Simulation summary

When the [Si(C2H5O2)(OH)3] species in an aqueous medium (tetrahedral, singlet, ligand bound by 1 alcohol O, protonated at alcohol O; ligand, in any protonation state: ethylene glycol) is calculated with ωB97M-V/SMD//B3LYP-D4 with no outer waters, the Wiberg bond order from Si to the ligand's alcohol O is 0.73, the smallest Si–O(hydroxide) Wiberg bond index (WBI) is 0.75 and the highest WBI among the Si–OH bonds is 0.76.